First-principles data

1. Cu2ZrTeSeS (C2/m), electrons: r2SCAN+SOC (remark: The undoped crystal's own electrons and holes change the coefficient by 10 μV/K or more up to 10¹⁸ per cm³ at 300 K, up to 10¹⁹ at 600 K and up to 10²⁰ at 900 K, and the second set's often at heavier doping and lower temperature too. Those values, of which some even have their sign reversed, hang on the gap, and on giving electrons and holes the same relaxation time. r2SCAN usually makes a gap too narrow. HSE06 gives these bands a gap of 0.70 eV) Seebeck coefficient at 600 K (doping 1e+18 per cm³) 116 μV/K, Seebeck coefficient at 600 K (doping 1e+19 per cm³) -221 μV/K, Seebeck coefficient at 600 K (doping 1e+20 per cm³) -202 μV/K, Seebeck coefficient at 600 K (doping 1e+21 per cm³) -46 μV/K
2. Cu2GaAlTe4 (I-42m): r2SCAN+rVV10 formation energy -0.35 eV per atom
3. Li₂MnP₂O₇ (P2₁/c): r2SCAN+U and HSE06 static dielectric constant 7.0
4. MgAl₂Se₄ (R3̄m), holes: HSE06+SOC highest power factor over relaxation time (with a coefficient of at least 100 microvolt per K, 300 K) 3.2 ×10¹⁰ W/(m K² s)
5. GaTeF (Pnnm), 300 K: r2SCAN+rVV10 frequency below which heat is carried (50%) 35 cm-1, frequency below which heat is carried (90%) 86 cm-1
6. CuPSe (Pnma): DFT (r2SCAN) (remark: without LO-TO splitting) highest zone-center phonon frequency 416 cm⁻¹
7. Rb₃NaW₂O₈ (P3̄m1): DFT (r2SCAN) electronic permittivity 2.60, ionic permittivity 5.88, refractive index 1.61, birefringence 0.035, reflectance below the gap 0.055, electronic polarisability 21.5 Å³ per formula unit
8. Ca₂VO₃(AsO₄) (Cm): DFT (r2SCAN) powder d 3.55 pm/V, largest d with pump and harmonic polarised alike 8.51 pm/V, Miller ratio 0.352 pm/V
9. potassium metaplumbate (K₂PbO₃) (P6₃/mcm), 600 K: DFT (r2SCAN) lattice thermal conductivity within one 100 nm grain (a) 1.8 W/(m K), lattice thermal conductivity within one 100 nm grain (b) 1.8 W/(m K), lattice thermal conductivity within one 100 nm grain (c) 1.1 W/(m K)
10. La3Ni4Ga2 (C2/m): DFT (r2SCAN) resistivity at 300 K 99.0 μΩ cm
11. Rb₃Sc₃ThTe₈ (R3̄m): r2SCAN+rVV10 volume 36.4 Å³ per atom
12. Pr₂Mn₂O₃Se₂ (I4/mmm), 300 K: DFT (r2SCAN) median speed (heat carriers along the worst direction) 1.3 km/s, median lifetime (heat carriers along the worst direction) 4.6 ps